B3LYP-D4/C-PCM with 12 explicit outer waters gives the neutral complex [Sb(C10H13N2O8)] in water (octahedral, singlet, ligand bound by 2 amine N and 4 carboxyl O, protonated at carboxyl O; ligand, in any protonation state: ethylenediaminetetraacetate) a mean Sb–O_carboxyl distance of 2.369 angstrom, an average Sb–N(amino) bond distance of 2.405 angstrom, a count of donated hydrogen bonds to outer-sphere water of 1 and a hydrogen-bond number NHB (donor: outer waters, acceptor: solute) of 7.